Calculations on a C atom (bonded to 2 H, N and C; one of 2 alike) of intact adsorbed HNEt2 on bare Ru(0001) (coverage 0.99 per nm²) with r2SCAN on r2SCAN+rVV10 geometries yield a ground-state partial charge on C from Bader analysis of 0.31 e, a Bader charge of C with the core hole (hole charge included) of -0.77 e and an extra electrons in the adsorbate's Bader volumes with the core hole relative to the ground state (overestimate of charge transfer) of 0.42.
With r2SCAN on r2SCAN+rVV10 geometries, we obtain for a C atom (bonded to 2 F, and to O and Hf of the surface) of intact adsorbed CF2 on OH-terminated amorphous HfO₂ (6.7 OH nm⁻²) (at a coverage of 0.84/nm²) (remark: one small patch, and a learned potential made the glass; partly dissociated, with a bond stretched by over 18%; at best metastable, as a reacted form is lower; a bond of the surface opens) a ground-state partial charge on C from Bader analysis of 1.22 e, a Bader charge of C with the core hole (hole charge included) of 0.62 e and an extra electrons in the adsorbate's Bader volumes with the core hole relative to the ground state (overestimate of charge transfer) of 0.91.